First-principles data

## YCo2In intermetallic (space group P63/mmc, No. 194)
MACE-MPA-0 (machine-learned potential) results
elastic constant C44: 41.56 GPa
Poisson's ratio (Hill average): 0.309
longitudinal speed of sound in a polycrystal: 4.412 km/s
transverse speed of sound in a polycrystal: 2.319 km/s
elastic Debye temperature: 295.2 K

## strontium platinum nickel oxide (Sr2PtNiO6) (space group R-3, No. 148)
PET-OMat-S (machine-learned potential) results
elastic constant C44: 42.50 GPa
Poisson's ratio (Hill average): 0.337
longitudinal speed of sound in a polycrystal: 5.199 km/s
transverse speed of sound in a polycrystal: 2.579 km/s
elastic Debye temperature: 369.5 K

## bismuth indium chloride (BiInCl6) (space group R-3, No. 148)
PET-OMat-S+D3(BJ) (machine-learned potential) results
elastic constant C44: 21.36 GPa
Poisson's ratio (Hill average): 0.270
longitudinal speed of sound in a polycrystal: 3.385 km/s
transverse speed of sound in a polycrystal: 1.900 km/s
elastic Debye temperature: 211.2 K

## Mg2Fe3In (space group R-3m)
PET-OMat-S (machine-learned potential) results
elastic constant C44: 44.21 GPa
Poisson's ratio (Hill average): 0.284
longitudinal speed of sound in a polycrystal: 5.023 km/s
transverse speed of sound in a polycrystal: 2.760 km/s
elastic Debye temperature: 361.4 K

## Pb3S3SeSn (space group R3m, No. 160)
PET-OMAD-S (machine-learned potential) results
elastic constant C44: 45.34 GPa
Poisson's ratio (Hill average): 0.300
longitudinal speed of sound in a polycrystal: 3.402 km/s
transverse speed of sound in a polycrystal: 1.819 km/s
elastic Debye temperature: 204.6 K

## magnesium niobium boride (MgNb2B6) (space group P6/mmm, No. 191)
PET-MAD-S 1.6 (machine-learned potential) results
elastic constant C44: 183.5 GPa
Poisson's ratio (Hill average): 0.138
longitudinal speed of sound in a polycrystal: 8.805 km/s
transverse speed of sound in a polycrystal: 5.707 km/s
elastic Debye temperature: 889.9 K

## Al2ILiO6 (space group R3, No. 146)
PET-OMat-S (machine-learned potential) results
elastic constant C44: 43.06 GPa
Poisson's ratio (Hill average): 0.282
longitudinal speed of sound in a polycrystal: 6.508 km/s
transverse speed of sound in a polycrystal: 3.586 km/s
elastic Debye temperature: 545.6 K

## Ba2O9SnSrZr2 (space group P-3m1, No. 164)
SevenNet-0 (machine-learned potential) results
elastic constant C44: 88.26 GPa
Poisson's ratio (Hill average): 0.262
longitudinal speed of sound in a polycrystal: 6.598 km/s
transverse speed of sound in a polycrystal: 3.744 km/s
elastic Debye temperature: 503.4 K

## calcium cobalt silicide (CaCo2Si2) (space group I4/mmm, No. 139)
PET-OMat-S (machine-learned potential) results
elastic constant C44: 82.23 GPa
Poisson's ratio (Hill average): 0.216
longitudinal speed of sound in a polycrystal: 6.709 km/s
transverse speed of sound in a polycrystal: 4.040 km/s
elastic Debye temperature: 538.9 K

## TaNi4Al3 intermetallic (space group P4/mmm, No. 123)
PET-OMat-S (machine-learned potential) results
elastic constant C44: 118.5 GPa
Poisson's ratio (Hill average): 0.336
longitudinal speed of sound in a polycrystal: 5.545 km/s
transverse speed of sound in a polycrystal: 2.756 km/s
elastic Debye temperature: 396.1 K

## beryllium ruthenium silicide (BeRuSi) (space group I4mm, No. 107)
SevenNet-l3i5+D3(BJ) (machine-learned potential) results
elastic constant C44: 68.42 GPa
Poisson's ratio (Hill average): 0.354
longitudinal speed of sound in a polycrystal: 7.125 km/s
transverse speed of sound in a polycrystal: 3.390 km/s
elastic Debye temperature: 511.8 K

## AlB4N3As2 (space group R3m)
PET-MAD-S 1.6 (machine-learned potential) results
elastic constant C44: 85.50 GPa
Poisson's ratio (Hill average): 0.348
longitudinal speed of sound in a polycrystal: 7.914 km/s
transverse speed of sound in a polycrystal: 3.816 km/s
elastic Debye temperature: 593.0 K